First-principles data

compound; system; method; density ρ [g cm⁻³]; effective frequency of the polar phonons [cm^-1]
tetragonal (P42/nmc) ZrO2 with Lu on 6.25% of the cation sites and compensating vacancies on 1.56% of the O sites; clamped to the polar phase's (001) plane at -2% biaxial strain, in its own lowest orientation, one quasi-random Zr30Lu2O63 cell; r2SCAN+rVV10; 6.449; 252